Computed values

TiNa4P2O9 in Cmme was studied in GGA-PBEsol (remark: without LO-TO splitting), where its top zone-centre optical mode equals 1157 1/cm.

SnMoSi in P3212 (-3% biaxial strain parallel to (0001)) was studied in GGA-PBEsol, where its calculated electronic band gap equals 0.2 eV.